BEEF-vdW predicts that the neutral V_In defect (next to 1 As and 3 Sb) in monoclinic InGa₂AsSb₂ (space group No. 6) (24-atom cell, from the pure elements) (remark: doubtful: it includes the strain energy of another functional's geometry) has a formation enthalpy of 1.14 eV. MACE-MPA-0 (machine-learned potential) predicts that the neutral V_O defect (site 2 of 6) in monoclinic SrAl₆HfO₁₂ (space group No. 5) (40-atom cell, from the pure elements) (remark: doubtful: it relaxed to a cell whose proportions differ from the given one's by over 8%) has a formation enthalpy of 6.48 eV. rev-vdW-DF2 gives a neutral Al vacancy (site 5 of 7) in Al7P3As4 (space group R3m) (42-atom cell, from the pure elements) (remark: doubtful: it includes the strain energy of another functional's geometry) a formation enthalpy of 4.03 eV. HSE predicts that the neutral V_Cu defect (site 1 of 2) in orthorhombic Cu₄ZnAl₃ (space group No. 51) (32-atom cell, from the pure elements) (remark: doubtful: it includes the strain energy of another functional's geometry) has a formation enthalpy of 0.47 eV. rVV10 gives the neutral V_Mo defect (next to 2 S, 2 Se and 2 Te) in triclinic Mo₄SSe₃Te₄ (space group No. 1) (24-atom cell, from the pure elements) (remark: doubtful: it relaxed to a cell whose proportions differ from the given one's by over 8%) a formation enthalpy of 3.58 eV. r²SCAN predicts that the neutral V_H defect in rhombohedral SrNiH₆ (space group No. 166) (32-atom cell, from the pure elements) has a formation enthalpy of 0.78 eV. GGA-PBEsol gives the neutral V_Ni defect (site 1 of 4) in trigonal NbPt₃Ni₈ (space group No. 156) (36-atom cell, from the pure elements) a formation enthalpy of 1.14 eV. r²SCAN predicts that the neutral V_Sb defect in hexagonal SrPtSb (space group No. 187) (24-atom cell, from the pure elements) has a formation enthalpy of 3.18 eV. OFR2 gives the neutral V_Sr defect in tetragonal SrZn₂AlSi (space group No. 107) (25-atom cell, from the pure elements) (remark: doubtful: it includes the strain energy of another functional's geometry) a formation enthalpy of 3.28 eV. r²SCAN predicts that the neutral Cuᵢ defect in cubic Cs₂NaAsBr₆ (space group No. 225) (30-atom cell, from the pure elements) has a formation enthalpy of 0.98 eV. GGA-PBEsol gives the neutral V_Mg defect in hexagonal MgScAu₂ (space group No. 194) (32-atom cell, from the pure elements) a formation enthalpy of 1.88 eV. rSCAN gives the neutral V_Ti defect in orthorhombic TiRuSi (space group No. 62) (24-atom cell, from the pure elements) (remark: doubtful: it includes the strain energy of another functional's geometry) a formation enthalpy of 4.06 eV. r²SCAN+D3(BJ) gives the neutral Ga_Al defect in tetragonal In₂GaAlAs₄ (space group No. 121) (40-atom cell, from the pure elements) (remark: doubtful: it includes the strain energy of another functional's geometry) a formation enthalpy of 0.36 eV. r²SCAN predicts that a neutral Co-on-Pd antisite in delafossite PdCoO2 (space group R-3m) (28-atom cell, from the pure elements) has a formation enthalpy of 0.01 eV. GGA-PBEsol gives the neutral Co_Ni defect (next to 4 Co and 8 Fe) in orthorhombic Fe₆Co₃PtNi₂ (space group No. 44) (36-atom cell, from the pure elements) a formation enthalpy of 0.22 eV. SevenNet-0 (machine-learned potential) gives the neutral Mg_Ni defect in cubic MgScNi₄ (space group No. 216) (24-atom cell, from the pure elements) a formation enthalpy of 0.90 eV. LDA predicts that the neutral V_Hg defect in hexagonal MgHgI₂ (space group No. 194) (32-atom cell, from the pure elements) (remark: doubtful: it includes the strain energy of another functional's geometry) has a formation enthalpy of -0.66 eV. SOGGA11 gives the neutral Seᵢ defect in monoclinic gallium(III) selenide (space group No. 12) (30-atom cell, Ga-rich) (remark: doubtful: it includes the strain energy of another functional's geometry) a formation enthalpy of 2.53 eV. BEEF-vdW predicts that the neutral Znᵢ defect in orthorhombic LaCo₂Zn₅ (space group No. 71) (32-atom cell, from the pure elements) (remark: doubtful: it includes the strain energy of another functional's geometry) has a formation enthalpy of 1.63 eV. r²SCAN predicts that the neutral Mgᵢ defect in orthorhombic Mg₂Au (space group No. 62) (24-atom cell, Mg-rich) (remark: doubtful: the cell, or its vacuum, may be too small for this result) has a formation enthalpy of 1.57 eV. TM predicts that the neutral V_Cu defect (8-fold site) in hexagonal ZrCu₅ (space group No. 191) (36-atom cell, Cu-rich) (remark: doubtful: it includes the strain energy of another functional's geometry) has a formation enthalpy of 1.16 eV. BEEF-vdW predicts that the neutral Au_Bi defect in monoclinic AuAgBiSe₃ (space group No. 11) (24-atom cell, from the pure elements) (remark: doubtful: it includes the strain energy of another functional's geometry) has a formation enthalpy of 1.25 eV. LAK predicts that the neutral V_Zr defect in tetragonal ZrCrB (space group No. 129) (24-atom cell, from the pure elements) (remark: doubtful: it includes the strain energy of another functional's geometry) has a formation enthalpy of 4.76 eV. HSE predicts that the neutral V_Lu defect (site 4 of 4) in rhombohedral Ca₃Lu₄O₉ (space group No. 146) (32-atom cell, from the pure elements) (remark: doubtful: it includes the strain energy of another functional's geometry) has a formation enthalpy of 14.56 eV.